compound & space group & system & theory & remark & substitution energy E_sub [eV] \\
\hline
tetragonal TiNbSi2As2 & P4mm & substitutional Mn impurity at the Ti site, 1 of 4 replaced & AM05 & doubtful: it includes the strain energy of another functional's geometry & 2.00 \\